DFT results

compound & space group & case & theory & median free path ℓ of the phonons that carry heat [nm] & median group velocity of heat-carrying phonons [km/s] & median relaxation time τ of the heat carriers [ps] \\
\hline
Cd2TeSe & R3m & at 300 K & r2SCAN+rVV10 & 77 & 1.6 & 39 \\